{"formula": "amorphous InGaZnO4 (cooled at 3 K/ps)", "case": "O atom (of a hydroxyl; neighbours Ga at 1.90 Å (which has 4 O), Ga at 2.03 Å (5 O); H at 0.978 Å; 0.98 Å from the defect) at interstitial H (charge +1; as a hydroxyl; nearest metals Ga at 2.3 Å, Ga at 2.4 Å, In at 2.6 Å, Ga at 3.0 Å and Ga at 3.0 Å)", "xc": "LAK with a full core hole on r2SCAN geometries", "remark": "such values missed their lab check; a learned potential made the glass", "ΔE_onset (O K-edge XAS, relative to the same atom without the defect) [eV]": 1.68, "ΔE_centroid (O K-edge XAS, relative to the same atom without the defect) [eV]": 1.01}